formula; case; method; remark; activation barrier [eV]; reaction energy (to the adsorbed products) [eV]; reaction energy (to the separated products) [eV]; desorption energy of the gaseous product [eV]
amorphous SiO2 with 4.1 OH per 100 Å² of surface; "reaction C11H19O2* + H* → Hthd at a full inhibitor layer of 2,2,6,6-tetramethyl-3,5-heptanedione (enol) (bound by Hthd + OH* → C11H19O2* + H2O; 1.4 per nm²), 1.45 nm² surface unit cell"; HSE06-D3(BJ)//r²SCAN+rVV10; "r2SCAN+rVV10 missed its lab check on layers' densities and losses; one patch of a glass that a learned potential made; the reference surface relaxed to a lower form; the slab has a lower form"; 2.56; 2.39; 3.58; 1.19